DFT results

HSE06 hybrid DFT predicts that the sodium gallium arsenide NaGaAs [C2/m, #12] (P = 3 GPa) has an a-axis length of 9.634 Å, a cell length b of 3.924 Å, a unit-cell parameter c of 7.031 Å, a theoretical density of 4.257 g/cm3, an average nearest-neighbor distance of 2.612 Å and a shortest Na–neighbor distance in the first coordination shell of 2.859 Å.
r2SCAN meta-GGA predicts that In₃AsSb₂ [I4̄m2, #119] has an a-axis length of 4.534 Å, a unit-cell parameter c of 19.21 Å, a theoretical density of 5.575 g/cm3 and an average nearest-neighbor distance of 2.756 Å.
r2SCAN meta-GGA gives the radium strontium sulfide Ra₃SrS₄ [Cmmm, #65] an a-axis length of 9.185 Å, a cell length b of 12.97 Å, a unit-cell parameter c of 4.584 Å, a theoretical density of 5.437 g/cm3 and an average nearest-neighbor distance of 3.196 Å.
r2SCAN meta-GGA predicts that the lanthanum gallium germanide La₂GaGe₃ [C2, #5] has an a-axis length of 6.304 Å, a cell length b of 14.37 Å, a unit-cell parameter c of 4.381 Å, a theoretical density of 6.580 g/cm3, an average nearest-neighbor distance of 2.692 Å and an avg. distance from Ge to its 3 NNs of 2.493 Å.
r2SCAN meta-GGA predicts that the bismuth selenide Bi₂Se₃ [P2₁/m, #11] (-1.5% biaxial strain parallel to (100)) has an a-axis length of 7.494 Å, a cell length b of 4.100 Å, a unit-cell parameter c of 10.23 Å, a theoretical density of 6.923 g/cm3, an average nearest-neighbor distance of 2.845 Å and a shortest Bi–neighbor distance in the first coordination shell of 2.841 Å. Experimentally, unstrained Bi2Se3 (R-3m) has a density of 7.51 g/cm³ (298 K).
r2SCAN meta-GGA gives ordered Mg₀.₆Zn₀.₄O [R3̄m, #166] an a-axis length of 2.994 Å, a unit-cell parameter c of 36.53 Å, a theoretical density of 4.984 g/cm3 and an average nearest-neighbor distance of 2.104 Å.
r2SCAN meta-GGA predicts that the cadmium tin selenide CdSn₃Se₄ [P4/mmm, #123] has an a-axis length of 4.215 Å, a unit-cell parameter c of 11.82 Å, a theoretical density of 6.203 g/cm3 and an average nearest-neighbor distance of 2.886 Å.
r2SCAN meta-GGA predicts that AgCuIn₂S₂Te₂ [C2, #5] has an a-axis length of 8.400 Å, a cell length b of 12.01 Å, a unit-cell parameter c of 5.999 Å, a theoretical density of 5.502 g/cm3, an average nearest-neighbor distance of 2.479 Å and a lattice angle β of the conventional cell of 134.0 degrees.
r2SCAN meta-GGA gives the zirconium nitride Zr₃N₂ [R3̄m, #166] (+1.2% uniaxial strain parallel to [11̄00]) an a-axis length of 3.292 Å, a unit-cell parameter c of 23.59 Å, a theoretical density of 6.838 g/cm3, an average nearest-neighbor distance of 2.295 Å, a shortest N–neighbor distance in the first coordination shell of 2.293 Å and a maximum first-shell N–neighbour separation r_max of 2.321 Å.
r2SCAN meta-GGA gives Ti₃ReNi₂ intermetallic [P4/mmm, #123] an a-axis length of 3.096 Å, a unit-cell parameter c of 8.741 Å, a theoretical density of 8.865 g/cm3, an average nearest-neighbor distance of 2.612 Å and an avg. distance from Re to its 8 NNs of 2.643 Å.
r2SCAN meta-GGA gives TaNbCu₃Al₃ intermetallic [P4mm, #99] an a-axis length of 3.845 Å, a unit-cell parameter c of 7.917 Å, a theoretical density of 7.738 g/cm3, an average nearest-neighbor distance of 2.632 Å, a shortest Cu–neighbor distance in the first coordination shell of 2.558 Å and a maximum first-shell Cu–neighbour separation r_max of 2.920 Å.
r2SCAN meta-GGA gives the titanium gallium nitride Ti₆GaN [R3̄, #148] an a-axis length of 7.781 Å, a unit-cell parameter c of 6.948 Å, a theoretical density of 5.072 g/cm3 and an average nearest-neighbor distance of 2.152 Å.
r2SCAN meta-GGA gives CuInSSe [I2₁2₁2₁, #24] (-1.5% uniaxial strain parallel to [001]) an a-axis length of 5.687 Å, a cell length b of 5.695 Å, a unit-cell parameter c of 11.24 Å, a theoretical density of 5.279 g/cm3, an average nearest-neighbor distance of 2.384 Å and a shortest In–neighbor distance in the first coordination shell of 2.515 Å.
HSE06 hybrid DFT predicts that Pb2Sn2SeTe3 [R3m] (+1% biaxial strain in the (0001) plane) has an a-axis length of 4.528 Å, a unit-cell parameter c of 43.65 Å, a theoretical density of 7.159 g/cm3, an average nearest-neighbor distance of 3.157 Å and a (0001) out-of-plane strain of -1.515 %.
r2SCAN meta-GGA gives the manganese nickel gold nitride MnNi₂AuN [P4/mmm, #123] an a-axis length of 3.842 Å, a unit-cell parameter c of 3.935 Å, a theoretical density of 10.96 g/cm3, an average nearest-neighbor distance of 2.090 Å and an avg. distance from Mn to its 2 NNs of 1.967 Å.
r2SCAN meta-GGA gives the rubidium thallium indium oxide Rb₂TlInO₄ [P2/m, #10] an a-axis length of 5.921 Å, a cell length b of 3.410 Å, a unit-cell parameter c of 6.697 Å, a theoretical density of 7.119 g/cm3, an average nearest-neighbor distance of 2.398 Å and a lattice angle β of the conventional cell of 107.1 degrees.
HSE06 hybrid DFT predicts that Rh2O3(II)-type Ga₂O₃ (+2% uniaxial strain parallel to [001]) has an a-axis length of 7.281 Å, a cell length b of 4.984 Å, a unit-cell parameter c of 5.207 Å, a theoretical density of 6.588 g/cm3, an average nearest-neighbor distance of 1.939 Å and a shortest O–neighbor distance in the first coordination shell of 1.938 Å. Measurements on unstrained Ga2O3 (alpha, R-3c) find a density of 6.44 g/cm³.
r2SCAN meta-GGA gives ordered Sr₀.₅Ca₀.₅S [P4/mmm, #123] (+3% biaxial strain parallel to (001)) an a-axis length of 4.290 Å, a unit-cell parameter c of 5.832 Å, a theoretical density of 2.967 g/cm3, an average nearest-neighbor distance of 2.916 Å, a shortest Sr–neighbor distance in the first coordination shell of 2.916 Å and a maximum first-shell Sr–neighbour separation r_max of 3.034 Å.
r2SCAN meta-GGA predicts that the magnesium zinc oxide Mg₂ZnO₃ [I4/mmm, #139] (+0.8% uniaxial strain parallel to [001]) has an a-axis length of 2.982 Å, a unit-cell parameter c of 12.76 Å, a theoretical density of 4.739 g/cm3, an average nearest-neighbor distance of 2.109 Å, a shortest O–neighbor distance in the first coordination shell of 2.109 Å and a maximum first-shell O–neighbour separation r_max of 2.149 Å.
DFT (PBEsol) predicts that CoMn3Ni4 [P4/mmm] (remark: not the ground state) has an a-axis length of 2.424 Å, a unit-cell parameter c of 14.29 Å, a theoretical density of 9.069 g/cm3, an average nearest-neighbor distance of 2.424 Å, a shortest Mn–neighbor distance in the first coordination shell of 2.424 Å and a maximum first-shell Mn–neighbour separation r_max of 2.480 Å.
r2SCAN meta-GGA predicts that Al2BP3 [P3m1] has an a-axis length of 3.653 Å, a unit-cell parameter c of 9.123 Å, a theoretical density of 2.483 g/cm3, an average nearest-neighbor distance of 2.172 Å, a shortest P–neighbor distance in the first coordination shell of 1.972 Å and a maximum first-shell P–neighbour separation r_max of 2.366 Å.
r2SCAN meta-GGA predicts that LaAuGa₂ intermetallic [R3̄m, #166] (+3% biaxial strain parallel to (0001)) has an a-axis length of 4.486 Å, a unit-cell parameter c of 15.74 Å, a theoretical density of 8.634 g/cm3, an average nearest-neighbor distance of 2.823 Å, a shortest Ga–neighbor distance in the first coordination shell of 2.703 Å and a maximum first-shell Ga–neighbour separation r_max of 3.395 Å.
HSE06 hybrid DFT gives the silver zinc indium selenide AgZn₂InSe₄ [I4̄2m, #121] an a-axis length of 5.898 Å, a unit-cell parameter c of 11.76 Å, a theoretical density of 5.434 g/cm3, an average nearest-neighbor distance of 2.521 Å, a shortest Ag–neighbor distance in the first coordination shell of 2.640 Å and a maximum first-shell Ag–neighbour separation r_max of 2.640 Å.
HSE06 hybrid DFT predicts that the sodium silver antimonide Na₃Ag₃Sb₂ [R3̄m, #166] has an a-axis length of 5.774 Å, a unit-cell parameter c of 22.02 Å, a theoretical density of 4.983 g/cm3, an average nearest-neighbor distance of 2.969 Å and an avg. distance from Sb to its 3 NNs of 2.735 Å.